Simulation summary

r2SCAN meta-GGA predicts that ZrIr5P (P4/mmm) has a Bader partial charge averaged over Zr sites of 1.88 e, a Bader partial charge averaged over Ir sites of -0.40 e and a Bader partial charge averaged over P sites of 0.11 e. r2SCAN meta-GGA gives orthorhombic YIrAl intermetallic (Pbcm, orthorhombic) a Bader partial charge averaged over Y sites of 1.68 e, a Bader partial charge averaged over Ir sites of -3.29 e and a Bader partial charge averaged over Al sites of 1.60 e. r2SCAN meta-GGA predicts that monoclinic Al1 B5 Li2 O10 (P2_1/c, monoclinic) has a Bader partial charge averaged over Li sites of 0.91 e, a Bader partial charge averaged over Al sites of 2.59 e, a Bader partial charge averaged over B sites of 2.43 e and a Bader partial charge averaged over O sites of -1.66 e. r2SCAN meta-GGA gives Ni2MnGe (Cmcm) a Bader partial charge averaged over Ni sites of -0.33 e, a Bader partial charge averaged over Mn sites of 0.77 e and a Bader partial charge averaged over Ge sites of -0.11 e. r²SCAN+rVV10 gives Cs2LiRhI6 (P-3m1) a Bader partial charge averaged over Cs sites of 0.83 e, a Bader partial charge averaged over Li sites of 0.90 e, a Bader partial charge averaged over Rh sites of 0.35 e and a Bader partial charge averaged over I sites of -0.49 e. r²SCAN+rVV10 gives CaCuScTe3 (P21/m) a Bader partial charge averaged over Ca sites of 1.47 e, a Bader partial charge averaged over Cu sites of 0.13 e, a Bader partial charge averaged over Sc sites of 1.69 e and a Bader partial charge averaged over Te sites of -1.10 e. r2SCAN meta-GGA predicts that triclinic O10 Si3 Sr1 Y2 (P-1, triclinic) has a Bader partial charge averaged over Sr sites of 1.67 e, a Bader partial charge averaged over Y sites of 2.31 e, a Bader partial charge averaged over Si sites of 3.32 e and a Bader partial charge averaged over O sites of -1.62 e. r²SCAN+rVV10 gives NaLaCl4 (C2/c) a Bader partial charge averaged over Na sites of 0.88 e, a Bader partial charge averaged over La sites of 2.15 e and a Bader partial charge averaged over Cl sites of -0.76 e. r2SCAN meta-GGA predicts that tetragonal EuPtGe3 (europium platinum germanide) (I4mm, tetragonal) has a Bader partial charge averaged over Eu sites of 1.40 e, a Bader partial charge averaged over Pt sites of -1.21 e and a Bader partial charge averaged over Ge sites of -0.06 e. r²SCAN+U predicts that orthorhombic Ba2BiCu4O8 (barium bismuth copper oxide) (Cmmm, orthorhombic) has a Bader partial charge averaged over Ba sites of 1.58 e, a Bader partial charge averaged over Bi sites of 1.94 e, a Bader partial charge averaged over Cu sites of 1.11 e and a Bader partial charge averaged over O sites of -1.19 e. r2SCAN meta-GGA predicts that monoclinic C3 Ca4 N2 Ni3 (C2/m, monoclinic) has a Bader partial charge averaged over Ca sites of 1.40 e, a Bader partial charge averaged over Ni sites of -0.21 e, a Bader partial charge averaged over C sites of -0.49 e and a Bader partial charge averaged over N sites of -1.75 e. r²SCAN+rVV10 gives Ho5Bi3 (Pnma) a Bader partial charge averaged over Ho sites of 1.11 e and a Bader partial charge averaged over Bi sites of -1.86 e. r²SCAN+U predicts that orthorhombic Rb2BaNpO5 (rubidium barium neptunium oxide) (Immm, orthorhombic) has a Bader partial charge averaged over Rb sites of 0.84 e, a Bader partial charge averaged over Ba sites of 1.62 e, a Bader partial charge averaged over Np sites of 2.75 e and a Bader partial charge averaged over O sites of -1.21 e. r2SCAN meta-GGA gives Cs3NaGe4 (Cmcm) a Bader partial charge averaged over Cs sites of 0.71 e, a Bader partial charge averaged over Na sites of 0.79 e and a Bader partial charge averaged over Ge sites of -0.73 e. r²SCAN+rVV10 predicts that SrB2Br8 (C2/c) has a Bader partial charge averaged over Sr sites of 1.60 e, a Bader partial charge averaged over B sites of 1.50 e and a Bader partial charge averaged over Br sites of -0.58 e. r2SCAN meta-GGA predicts that tetragonal CaPd7Ge2 (calcium palladium germanide) (I4/mmm, tetragonal) has a Bader partial charge averaged over Ca sites of 1.34 e, a Bader partial charge averaged over Pd sites of -0.34 e and a Bader partial charge averaged over Ge sites of 0.52 e. r²SCAN+rVV10 predicts that C9H8N12O8 (P-1) has a Bader partial charge averaged over C sites of 0.55 e, a Bader partial charge averaged over H sites of 0.38 e, a Bader partial charge averaged over O sites of -0.46 e and a Bader partial charge averaged over N sites of -0.36 e. r²SCAN+rVV10 predicts that triclinic C6H18CoHgN4Sb2Se5 (P-1, triclinic) has a Bader partial charge averaged over Se sites of -0.72 e. r²SCAN+rVV10 gives monoclinic S3 Sb2 (P2_1/c, monoclinic) a Bader partial charge averaged over Sb sites of 1.22 e and a Bader partial charge averaged over S sites of -0.81 e. r2SCAN meta-GGA gives rhombohedral Ba6Rh2PtAu intermetallic (R3, rhombohedral) a Bader partial charge averaged over Ba sites of 1.06 e, a Bader partial charge averaged over Rh sites of -1.72 e, a Bader partial charge averaged over Pt sites of -1.63 e and a Bader partial charge averaged over Au sites of -1.30 e. r2SCAN meta-GGA predicts that monoclinic Y4Nb2In3C3 (yttrium niobium indium carbide) (C2/c, monoclinic) has a Bader partial charge averaged over Y sites of 1.65 e, a Bader partial charge averaged over Nb sites of 1.24 e, a Bader partial charge averaged over In sites of -0.97 e and a Bader partial charge averaged over C sites of -2.06 e. r2SCAN meta-GGA predicts that rhombohedral ScMnZn17 intermetallic (R3m, rhombohedral) has a Bader partial charge averaged over Sc sites of 1.52 e, a Bader partial charge averaged over Mn sites of 0.70 e and a Bader partial charge averaged over Zn sites of -0.13 e. r2SCAN meta-GGA gives orthorhombic Ca6Pt5Au intermetallic (Immm, orthorhombic) a Bader partial charge averaged over Ca sites of 1.37 e, a Bader partial charge averaged over Pt sites of -1.44 e and a Bader partial charge averaged over Au sites of -1.07 e. r2SCAN meta-GGA gives orthorhombic CeIrGe (cerium iridium germanide) (Pnma, orthorhombic) a Bader partial charge averaged over Ce sites of 1.49 e, a Bader partial charge averaged over Ir sites of -1.34 e and a Bader partial charge averaged over Ge sites of -0.15 e.